First-principles data

r²SCAN predicts that ZrTi3Ni8 intermetallic (#71) has an average distance between Zr and its 10 nearest neighbours of 2.617 Å.